DFT results

| Crystal | Space group | Case | Theory | Remark | Result |
|---|---|---|---|---|---|
| FePt2 | - | (10-10)-oriented film, about 15 Å thick, with Os for the outermost Fe | hybrid DFT (HSE06) | - | density of states within about 0.2 eV of the Fermi energy 0.438 states/eV per atom; electron spin polarization in an energy window around E_F -20.65 %; highest spin magnetic moment among all atomic sites 3.658 μB |
| Au3Sn2Bi(010) surface | P2_1/m, #11 | 6.3 Å film | hybrid DFT (HSE06) | doubtful | density of states within about 0.2 eV of the Fermi energy 0.355 states/eV per atom |
| Sc3Ru2Co(110) surface | P4/mmm, #123 | 8.9 Å film | vdW-DF3-opt1 | - | density of states within about 0.2 eV of the Fermi energy 1.035 states/eV per atom |
| Co2AgCu2Al5 | Cm, #8 | - | hybrid DFT (HSE06) | - | density of states within about 0.2 eV of the Fermi energy 0.244 states/eV per atom |
| NiO2F | C2221 | - | DFT (r2SCAN) | doubtful: a missing or small moment may come from starting with too little spin, or none | density of states within about 0.2 eV of the Fermi energy 0.513 states/eV per atom |
| TiNbSi4 | C2/m | (110) surface, 10.2 Å film | rVV10 | - | density of states within about 0.2 eV of the Fermi energy 0.491 states/eV per atom |
| SrAg3Ga | I4mm | (100) surface, 4.7 Å film | DFT (r2SCAN) | - | density of states within about 0.2 eV of the Fermi energy 0.520 states/eV per atom |
| CrFe5Ni6(100) surface | C2/m, #12 | 18.2 Å film | DFT-PBEsol | doubtful | density of states within about 0.2 eV of the Fermi energy 0.894 states/eV per atom; electron spin polarization in an energy window around E_F -27.43 %; highest spin magnetic moment among all atomic sites 2.713 μB |
| MgRh2Si(001) surface | Cmcm, #63 | 14.0 Å film | hybrid DFT (HSE06) | - | density of states within about 0.2 eV of the Fermi energy 0.336 states/eV per atom |
| Ti6C2N(100) surface | P4_2/mnm, #136 | 7.4 Å film | DFT (r2SCAN) | - | density of states within about 0.2 eV of the Fermi energy 0.730 states/eV per atom |
| TiMo3(010) surface | P2_1/m, #11 | 8.8 Å film | DFT (LDA) | - | density of states within about 0.2 eV of the Fermi energy 0.861 states/eV per atom |
| ScTi2Ga4 | I4/mmm, #139 | - | DFT-PBEsol | - | density of states within about 0.2 eV of the Fermi energy 0.774 states/eV per atom |
| Ge2Si2C(100) surface | Imm2, #44 | 7.1 Å film | DFT (LDA) | doubtful: the cells may differ in a second way, such as a distortion that only some of them made, so their differences needn't come from the stated change | density of states within about 0.2 eV of the Fermi energy 0.242 states/eV per atom |
| Hf3RhAu2Al3 | P-62m, #189 | - | MS-B86bl | - | density of states within about 0.2 eV of the Fermi energy 0.481 states/eV per atom |
| ordered Sb2Se0.5Te2.5(100) surface | Imm2, #44 | 6.5 Å film | r²SCAN+D4 | - | density of states within about 0.2 eV of the Fermi energy 0.385 states/eV per atom |
| BaLaNi2As2(11-20) surface | P-3m1, #164 | 6.2 Å film | vdW-DF-C09 | - | density of states within about 0.2 eV of the Fermi energy 1.135 states/eV per atom |